First-principles data

We ran GGA-PBE on a (010)-oriented surface of CdSb (Pbca) (d_slab = 8.4 Å) and found that its average distance from each atom to its closest neighbor is 2.823 Å, its vertical distance between the film's topmost and bottommost nuclei is 6.050 Å and its shortest interatomic contact is 2.802 Å. We ran GGA-PBE on a (001)-oriented surface of CuS₂ (Pa3̄) (d_slab = 8.7 Å) and found that its average distance from each atom to its closest neighbor is 2.165 Å, its vertical distance between the film's topmost and bottommost nuclei is 7.082 Å and its shortest interatomic contact is 2.040 Å. We ran r2SCAN+D3(BJ) on a 2D form of InSb₂S₄Cl (C2/m) (1 monolayer) and found that its average distance from each atom to its closest neighbor is 2.538 Å, its distance between the outermost atomic planes is 4.735 Å, its a is 3.812 Å and its length of lattice vector b is 17.54 Å. We ran GGA-PBEsol on the (100) surface of Sr2MgWO6 (I4/m) (5.6 Å film) and found that its average distance from each atom to its closest neighbor is 1.951 Å, its vertical distance between the film's topmost and bottommost nuclei is 5.145 Å and its shortest interatomic contact is 1.792 Å.